{"formula": "monoclinic Nb2Te3", "sg": "P21/m, #11", "case": "(010) facet, 3.6 Å film", "xc": "HSE06", "remark": "doubtful: this k-mesh is coarse for a metal", "ionization potential [eV]": 4.87}